Within HSE06 on r2SCAN geometries, W_i diffusion in tetragonal Ta4N3 (I4/mmm) (rock-salt (B1) derivative with ordered vacancies) (remark: not checked against measurements; a hybrid on so coarse a k-mesh is unreliable in a metal) is found to have a migration barrier (within the (001) plane) of 2.58 eV.
Within r²SCAN, a Zn atom (bonded to 4 O at 1.92 to 2.02 Å) (the higher in coupling of 2 such) in a-InZnO (In:Zn = 1:1) (non-defective cell, melt-quench realization 7) (remark: such values missed their lab check; a learned potential made the glass) is found to have a quadrupole coupling C_Q of ⁶⁷Zn of 24.7 MHz and a field-gradient asymmetry η of 0.55.
Within HSE06, a Te–Sn defect pair (Te_Si–Sn_Si) in Si-I (charge +1, spin 1/2, about C3v symmetry, nucleus: Si with 4 Si at 2.35 to 2.36 Å, 4.49 Å from the atom with the most spin, mean of 3 alike) (remark: probably depends on the cell's size; the isotropic part lacks core polarization) is found to have an isotropic ²⁹Si hyperfine coupling a of -13.3 MHz and an axial ²⁹Si hyperfine coupling b (A∥ = a + 2b) of -0.12 MHz.
An O–Li defect pair (O_N–Li_Ga) in wurtzite GaN (P63mc) (total magnetic moment 2 μB for q = +1 and 1 μB for q = 0) was studied in HISS + one-dimensional multiphonon theory with HSE06 coupling (remark: such values missed their lab check badly, and real capture can be far faster), where its direct multiphonon capture cross-section at 300 K (hole capture at charge 0) equals 1.4e-15 cm².
cubic Ru (Fm-3m) (tensile loading in the [211] direction, uniaxial stress state) was studied in RPBE (remark: the same calculation in r2SCAN missed its lab check; in r2SCAN an instability sets in before the peak), where its ideal tensile strength (first peak of the true stress) equals 42.0 GPa.
Within DD-PBE0 on HSE06 geometries, vanadium (V, which isn't a vacancy) on Si's site in beta-Si3N4 (P63/m) (charge 0, spin 1/2, about Cs symmetry, nucleus: Si with 4 N at 1.71 to 1.74 Å, 3.01 Å from the atom with the most spin) is found to have a net spin on the atom (in its Voronoi cell) of 0.005 electrons.
the HBr* → Br* + H* elementary step on the (112) facet of tetragonal MoSi2 (Si termination, 6.5 Br/nm² precoverage) (simulation cell of 1.24 nm² in the surface plane) was studied in harmonic transition-state theory on optB88-vdW//rev-vdW-DF2 (remark: the same calculation in rev-vdW-DF2 missed its lab check on clean surfaces' barriers; the layer has a lower arrangement that the search missed; the surface itself rearranges), where its log10 of the reaction probability per collision from the gas (300 °C, if the layer doesn't block it) equals -3.5.
Within r²SCAN, InAlP2 (P-4m2) with Cd on 3.12% of the In sites (3.4×10²⁰ cm⁻³) (ordered alloy, periodic array of neutral dopants, at the undoped r2SCAN lattice, no spin-orbit coupling) (remark: not checked against measurements) is found to have a shift of the valence band edge on doping (aligned at the host's cores) of 0.070 eV, a spectral weight kept by the valence band edge of 88 %, a share of the valence band edge on Cd of 3.3 %, a shift of the conduction band edge on doping (aligned at the host's cores) of 0.029 eV, a spectral weight kept by the conduction band edge of 99 % and a share of the conduction band edge on Cd of 0.6 %.
Within DD-r2SCAN, Al on Ga's site next to Mg on Ga's site in beta-Ga2O3 (C2/m) (in its lowest form at each charge) (remark: the supercell may bias an open shell's anisotropy; not checked against measurements) is found to have a slope of the formation energy with tensile biaxial strain in the (001) plane (charge 0) of -15 meV/% and a slope of the formation energy with tensile strain under uniaxial stress along [100] (charge 0) of -2 meV/%.
An N atom (bonded to 4 Ga at 1.93 to 1.97 Å; 3.2 Å from the defect's centre; 6.2 Å into the GaN from the interface at the N face (000-1) of GaN) at an N vacancy (charge +1; 6.2 Å into the GaN from the interface at the N face (000-1) of GaN) in a stack of commensurately strained Al0.25Ga0.75N on (0001) GaN was studied in r2SCAN ΔSCF on HSE06 geometries (remark: atoms' shifts narrowly missed their lab check; one small model of the interface; the alloy is an ordered stand-in), where its core-level N 1s binding-energy shift (relative to the mean line inside the GaN without the defect) equals 0.38 eV.
Within PBEsol, grain boundary diffusion of H along the Σ5 (210)[001] symmetric tilt grain boundary in fcc Au (remark: the same calculation in r2SCAN missed its lab check) is found to have a migration barrier of the interstitial H (along [001]) of 0.15 eV and a migration barrier of the interstitial H (along [1-20]) of 0.18 eV.
An O atom (neighbours In at 2.07 Å (which has 4 O), In at 2.13 Å (5 O), In at 2.13 Å (5 O); 2.58 Å from the defect) at an O vacancy with one H 3.2 Å away (charge 0; as H on metal; the missing O was bonded to 3 In and 1 Ga; the metals nearest to the vacant site are In at 1.9 Å, Zn at 2.1 Å, In at 2.3 Å, Ga at 3.0 Å and Ga at 3.5 Å) in low-density non-crystalline InGaZnO4 (mass density 5.53 g/cm³) was studied in r²SCAN (remark: a learned potential made the glass; this form is never the stable one in HSE06), where its net s spin on the atom (in its PAW sphere) equals 0.010 electrons and its net p spin on the atom (in its PAW sphere) equals 0.051 electrons.
Within binary-encounter-Bethe (BEB) theory on G0W0 levels//ωB97X-D3(BJ), gaseous NH2 (name: amino radical) (remark: not checked against measurements) is found to have an electron energy at the peak of the ionization cross section of 82 eV.
Within RPBE//rev-vdW-DF2, RuF5 adsorbed on Al-terminated RuAl(100) precovered with 5.6 CH3 per nm² (1.07 nm² cell) (remark: the same calculation in rev-vdW-DF2 missed its lab check on clean surfaces; the layer rearranges into a higher form than its reference, and a lower one may exist; it may split as it lands) is found to have a change in adsorption energy from the clean surface (positive if weaker) of 2.30 eV.
Within optB88-vdW//rev-vdW-DF2, Co(CH2CHCH2)(CO)3* → Co(CO)3* + CH2CHCH2* on Cl-precovered, Si-terminated CoSi2(111) (8.1 Cl/nm²) (simulation cell of 1.49 nm² in the surface plane) (remark: the same calculation in rev-vdW-DF2 missed its lab check on clean surfaces' barriers; the surface itself rearranges; a lower path may have been missed) is found to have an activation barrier from the adsorbed reactant of 2.22 eV and an energy of the transition state relative to the gas-phase reactant of 1.63 eV.
Within rev-vdW-DF2 on r2SCAN+rVV10 geometries, one Ar atom in CaMgSi2O6 with an amorphous structure (at one cell's bottleneck, in a ring of 2 Ca, 3 Si and 5 O atoms, centred 1.09 Å from the nearest atom of the undisturbed glass, closest contact Ar to O 2.67 Å) (remark: not checked against measurements; a learned potential made the glass; bonds of the glass change; a lower path may be missing) is found to have a barrier to permeation (highest point of the easiest path through the glass, relative to the free gas) of 3.56 eV and a barrier to diffusion (highest point of the easiest path through the glass, relative to the lowest site) of 2.66 eV.
Within binary-encounter-Bethe (BEB) theory on G0W0 levels//ωB97X-D3(BJ), gaseous GeH(vinyl) (name: hydrido(vinyl)germanium) (remark: not checked against measurements) is found to have a total electron-impact ionization cross section at 70 eV of 9.73 Å², a total electron-impact ionization cross section at 100 eV of 9.09 Å², a total electron-impact ionization cross section at 200 eV of 6.82 Å², a total electron-impact ionization cross section at 500 eV of 3.83 Å² and a total electron-impact ionization cross section at 1000 eV of 2.28 Å².
Within r²SCAN, an O atom (bonded to 2 Ga and 1 Zn; 1.76 Å from the defect) at interstitial H (charge +1; as a hydroxyl; nearest metals Zn at 2.4 Å, Zn at 2.6 Å, Ga at 2.6 Å, In at 2.8 Å and Ga at 2.8 Å) in amorphous In-Ga-Zn oxide (In:Ga:Zn = 1:1:2) (remark: not checked against measurements; a learned potential made the glass; without the cell's charged background, about 0.2 eV higher per unit of positive charge; with the core hole its sign may differ) is found to have an initial-state O 1s binding-energy shift (relative to its element's mean in the defect-free film) of 0.68 eV and an initial-state O 1s binding-energy shift (relative to the same atom without the defect) of 0.53 eV.
F-43m AlP with [Ge_P] = 1.5×10²¹ cm⁻³ (6.25% of P sites) (without spin-orbit coupling, periodic arrangement of neutral dopant atoms, undoped bulk r2SCAN cell dimensions) was studied in r²SCAN (remark: not checked against measurements; its carriers are neither clearly free nor bound), where its shift of the conduction band edge on doping (aligned at the host's cores) equals 0.075 eV, its spectral weight kept by the conduction band edge equals 99 % and its share of the conduction band edge on Ge equals 2.4 %.
Within HSE06, C on N's site next to Zr on Al's site in wurtzite AlN (P63mc) (charge +1, spin 1/2, about C3v symmetry, nucleus: N with 4 Al at 1.90 to 1.96 Å, 5.08 Å from the atom with the most spin) is found to have a principal ¹⁴N hyperfine value (smallest in size) of 0.37 MHz, a principal ¹⁴N hyperfine value (middle in size) of 0.37 MHz, a principal ¹⁴N hyperfine value (largest in size) of 2.18 MHz and a core-polarization part of the isotropic ¹⁴N hyperfine coupling of -0.55 MHz.
Within B2GP-PLYP-D3(BJ)//ωB97X-D3(BJ), the gas-phase ion-pair formation e⁻ + Hf(OMe)4(OMe2) → Hf(OMe)4⁻ + Me2O⁺ + e⁻ (remark: not checked against measurements) is found to have a thermochemical threshold energy at 0 K of 11.17 eV.
Within rev-vdW-DF2, arsenic atom replacing selenium in a free-standing 1T-HfSe2 monolayer (remark: depends on the cell's size; a lower bound, as the guest's own compounds aren't counted; not checked against measurements) is found to have a formation energy when neutral (Hf-rich, with As from solid As) of 0.10 eV and a formation energy when neutral (Se-rich, with As from solid As) of 2.02 eV.
Within r2SCAN ΔSCF on r2SCAN+rVV10 geometries, an Al atom (bonded to 3 C, and to O of the surface) of intact adsorbed Al(iBu)3 on hydroxylated α-Al2O3(0001) surface with 15.3 bridging OH groups per nm² (at a coverage of 0.73/nm²) (remark: its lab check passed, but had no case like this) is found to have a core-level Al 2p3/2 binding-energy shift (relative to the substrate's own line) of -0.85 eV, an initial-state part of the Al 2p3/2 shift (relative to the substrate's own line) of -0.68 eV and a final-state (screening) part of the Al 2p3/2 shift (relative to the substrate's own line) of -0.17 eV.
Within r²SCAN, an O atom (bonded to 3 In; 2.76 Å from the defect) at interstitial H (charge -1; as H on metal; nearest metals Zn at 1.6 Å, In at 1.9 Å, In at 2.3 Å, Zn at 3.0 Å and Zn at 3.5 Å) in amorphous In-Ga-Zn oxide (In:Ga:Zn = 3:1:1) (remark: such values missed their lab check; a learned potential made the glass; usually not the lowest form at this charge) is found to have a quadrupole coupling C_Q of ¹⁷O of 5.54 MHz and a field-gradient asymmetry η of 0.54.